DFT-r2SCAN gives NdNiAl2 (Cmcm) a bulk modulus B$_0$ of 88 GPa.